Simulation summary

We ran rev-vdW-DF2 on the reaction of 1,3-cyclohexadiene (chd*) to cyclo[CH<sub>2</sub>CHCHCHCHCH]* + H* on PF<sub>3</sub>-covered Rh(111) with 3.0 PF<sub>3</sub> per nm² (1.01 nm² cell, chd: 1,3-cyclohexadiene) (remark: the saddle is mainly another motion than the bond's breaking) and found that its C-H distance in the transition state (breaking bond) is 1.13 Å, its magnitude of the transition state's imaginary frequency (rigid slab) is 167 cm-1, its net Bader charge on the adsorbate in the transition state is 0.08 e and its zero-point correction to the forward barrier is -0.03 eV.

When the elementary step Ir(CH<sub>2</sub>CHCH<sub>2</sub>)(CO)<sub>3</sub>* + O* ⟶ Ir(CH<sub>2</sub>CCH<sub>2</sub>)(CO)<sub>3</sub>* + OH* on O-precovered Ir(211) at 7.7 O per nm² (slab cell with a surface area of 1.82 nm²) is calculated with rev-vdW-DF2 (remark: the barrier may be too high, as the path starts above the reactants' lowest state), the C-H distance in the transition state (breaking bond) is 1.34 Å, the H-O distance in the transition state (forming bond) is 1.36 Å, the magnitude of the transition state's imaginary frequency (rigid slab) is 1525 cm-1, the net Bader charge on the adsorbate in the transition state is -0.77 e and the zero-point correction to the forward barrier is -0.18 eV.

We ran rev-vdW-DF2 on the reaction CH2CH* → C2H2* + H* on Co/Si-terminated CoSi2(110) and found that its C-H distance in the transition state (breaking bond) is 1.45 Å, its magnitude of the transition state's imaginary frequency (rigid slab) is 656 cm-1, its net Bader charge on the adsorbate in the transition state is -1.47 e and its zero-point correction to the forward barrier is -0.14 eV.

We ran rev-vdW-DF2 on the reaction CH2C(O)CHCHCHC* + O* → CH2C(O)CCHCHC* + OH* on the Pt(111) surface and found that its C-H distance in the transition state (breaking bond) is 1.25 Å, its H-O distance in the transition state (forming bond) is 1.35 Å, its magnitude of the transition state's imaginary frequency (rigid slab) is 801 cm-1, its net Bader charge on the adsorbate in the transition state is -0.80 e and its zero-point correction to the forward barrier is -0.14 eV.

We ran rev-vdW-DF2 on CH<sub>3</sub>CHCH<sub>2</sub>(a) → CH<sub>3</sub>CCH<sub>2</sub>(a) + H(a) on the Al-terminated (100) face of NiAl and found that its C-H distance in the transition state (breaking bond) is 1.96 Å, its magnitude of the transition state's imaginary frequency (rigid slab) is 608 cm-1, its net Bader charge on the adsorbate in the transition state is -1.66 e and its zero-point correction to the forward barrier is -0.20 eV.

When the reaction Cu(hfac)(cod)* → Cu(cyclo[CH2CH2CHCHCH2CHCHCH])(hfac)* + H* on Al-terminated θ-CuAl2(001) precovered with 1.6 hfac per nm² (1.83 nm² cell, cod: 1,5-cyclooctadiene, hfac: hexafluoroacetylacetonate) is calculated with rev-vdW-DF2 (remark: the barrier may be far too high, as the path may not begin at the reactant's lowest pose; the surface itself rearranges; the layer rearranges into a higher form than its reference, and a lower one may exist; the barrier may be too low, as DFT didn't follow the whole path), the C-H distance in the transition state (breaking bond) is 1.86 Å, the magnitude of the transition state's imaginary frequency (rigid slab) is 437 cm-1, the net Bader charge on the adsorbate in the transition state is -2.59 e and the zero-point correction to the forward barrier is -0.18 eV.

When dissociation of adsorbed C<sub>2</sub>H<sub>6</sub> into C<sub>2</sub>H<sub>5</sub>* and H* on Al-terminated ZrAl<sub>3</sub>(110) (D0₂₃ structure) is calculated with rev-vdW-DF2, the C-H distance in the transition state (breaking bond) is 1.56 Å, the magnitude of the transition state's imaginary frequency (rigid slab) is 1228 cm-1, the net Bader charge on the adsorbate in the transition state is -0.88 e and the zero-point correction to the forward barrier is -0.17 eV.

We ran rev-vdW-DF2 on (CH3)2NNH2* → CH3N(CH2)NH2* + H* on ethylbenzene-precovered Ru(0001) (1.3 molecules/nm²) (1.59 nm² cell, PhEt: ethylbenzene) and found that its C-H distance in the transition state (breaking bond) is 1.45 Å, its magnitude of the transition state's imaginary frequency (rigid slab) is 983 cm-1, its net Bader charge on the adsorbate in the transition state is -0.04 e and its zero-point correction to the forward barrier is -0.16 eV.

When the dissociation of adsorbed CH<sub>3</sub>CCH into adsorbed CH<sub>3</sub>CC and H on the Al/Ru-terminated RuAl(110) surface is calculated with rev-vdW-DF2, the C-H distance in the transition state (breaking bond) is 1.48 Å, the magnitude of the transition state's imaginary frequency (rigid slab) is 798 cm-1, the net Bader charge on the adsorbate in the transition state is -0.57 e and the zero-point correction to the forward barrier is -0.17 eV.

We ran rev-vdW-DF2 on the reaction Mo((CH3)3CN)2(N(CH3)2)2* → Mo((CH3)3CN)2(CH3NCH2)(N(CH3)2)* + H* on Si-terminated tetragonal MoSi2(112) precovered with 2.4 N(CH3)2 per nm² (slab cell with a surface area of 1.65 nm²) and found that its C-H distance in the transition state (breaking bond) is 1.89 Å, its magnitude of the transition state's imaginary frequency (rigid slab) is 193 cm-1, its net Bader charge on the adsorbate in the transition state is -1.37 e and its zero-point correction to the forward barrier is -0.12 eV.